Simulation summary

DFT-PBE gives Ti7C2N5 (space group C2/m) (C2/m order with 52% unlike pairs) an energy of formation of -1.58 eV/atom.
MACE-MPA-0 (machine-learned potential) predicts that PdAg5Sn2 (space group Pmm2) (+2% biaxial strain in the (100) plane) has an energy relative to the unstrained cell of 4.220 meV/atom and a mean in-plane stress, positive in tension of 1.725 GPa.
rev-vdW-DF2 gives W3TaS2Se6 (space group P3m1) an energy of formation of -0.71 eV/atom.
DFT-PBEsol predicts that bcc Cs has a density of states within about 0.2 eV of the Fermi level of 1.274 states/eV per atom and a mean Fermi velocity of 5.332 10⁵ m/s.